Compound & System & Method & Remark & log10 of the reactive sticking coefficient at 300 °C, neglecting site blocking by the layer \\
\hline
CH3CH2OH* → CH2CH2OH* + H* on Ru(0001) precovered with 2.9 CH2CHCH2/nm² & A = 1.02 nm² & harmonic transition-state theory on RPBE//rev-vdW-DF2 & any barrier to entering the layer is left out & -18.5 \\
CO(ads) → C(ads) + O(ads) on Mo(110) covered with 8.9 Cl atoms nm⁻² & A = 1.12 nm² & harmonic transition-state theory on rev-vdW-DF2 & this method missed its lab check on clean surfaces' barriers; the barrier may be too high, as the path starts above the reactants' lowest state; any barrier to entering the layer is left out & -6.4 \\